DFT results

At the DFT (r2SCAN) level, orthorhombic Nb3CuB4 [Pmmm, orthorhombic] shows a density of 7.53 g/cc and a total DOS at the Fermi energy of 0.373 per eV per atom.